Simulation summary

vdW-DF-C09 run on WPtS4 (P2/m) (remark: doubtful: it includes the strain energy of another functional's geometry) finished: energy of formation = -0.5 eV/atom
HSE run on molybdenum digermanide (#180) (remark: doubtful: it includes the strain energy of another functional's geometry) finished: energy of formation = -0.1 eV/atom
SOGGA11 run on ordered InAs₀.₁₂₅P₀.₃₇₅Sb₀.₅ (#5) (remark: doubtful: it includes the strain energy of another functional's geometry) finished: energy of formation = -0.1 eV/atom
rVV10 run on HfMnSe₄ (#12) finished: energy of formation = -0.8 eV/atom
r²SCAN run on zirconium dodecaboride (#225) finished: energy of formation = -0.2 eV/atom
GGA-PBEsol run on RuPd₃Ge₂Si₂ (#99) finished: energy of formation = -0.5 eV/atom
GGA-PBEsol run on Zr8CuNiGa2 (P422) finished: energy of formation = -0.3 eV/atom
GGA-PBEsol run on BeZnSnGeP4 (Ama2) (remark: doubtful: it relaxed to a cell whose proportions differ from the given one's by over 8%) finished: energy of formation = -0.2 eV/atom
LDA run on tetragonal yttrium disilicide finished: energy of formation = -0.6 eV/atom
GGA-PBEsol run on CoAu₄Ni₂Cu (#99) finished: energy of formation = 0.1 eV/atom
PET-MAD-S 1.6 (machine-learned potential) run on La₂SSe₂ (#12) finished: energy of formation = -2.3 eV/atom
GAM run on Pd₂NiSn (#123) finished: energy of formation = -0.5 eV/atom
r2SCAN+rVV10 run on ordered Cd₀.₆Mg₀.₄S₀.₂Te₀.₈ (#8) (remark: doubtful: it includes the strain energy of another functional's geometry) finished: energy of formation = -0.8 eV/atom
GGA-PBEsol run on Cd₂Pb₃S₃Se₂ (#44) finished: energy of formation = -0.4 eV/atom
rMS-RPBEl run on SrAuAl (Pnma) (remark: doubtful: it includes the strain energy of another functional's geometry) finished: energy of formation = -0.6 eV/atom
r²SCAN run on PbCd₄S₃Se₂ (#12) finished: energy of formation = -0.7 eV/atom